Calculated properties

When Hf$_{3}$CaSrO$_{8}$ (space group Cm, #8) is calculated with r2SCAN+D3(BJ)-ATM, the calculated band gap is 4.78 eV. We ran hybrid DFT (HSE06) on RuTi$_{3}$ (space group Immm, #71) (-2% (001) biaxial strain) and found that its calculated band gap is 0.00 eV.